Calculated properties

monoclinic HfO2 in P21/c, Si on Hf's site next to interstitial Cu, charge 0, spin 1/2, about C1 symmetry, nucleus: O with 1 Si at 1.64 Å and 2 Hf at 2.10 to 2.17 Å, 3.36 Å from the atom with the most spin by HSE06 → isotropic ¹⁷O hyperfine coupling a -32.8 MHz, axial ¹⁷O hyperfine coupling b (A∥ = a + 2b) -6.27 MHz, quadrupole coupling eQVzz/h of ¹⁷O -2.79 MHz, field-gradient asymmetry η 0.69, net spin on the atom (in its Voronoi cell) 0.037 electrons, net s spin on the atom (in its PAW sphere) 0.004 electrons
α-alumina, (Hf_Al–Y_Al) defect complex, charge 0, spin 1/2, about C3 symmetry, nucleus: O with 4 Al at 1.86 to 1.99 Å, 3.42 Å from the atom with the most spin, mean of 3 alike by PBEsol on HSE06 geometries → isotropic ¹⁷O hyperfine coupling a -4.07 MHz, axial ¹⁷O hyperfine coupling b (A∥ = a + 2b) -0.42 MHz, quadrupole coupling eQVzz/h of ¹⁷O 2.09 MHz, net spin on the atom (in its Voronoi cell) 0.008 electrons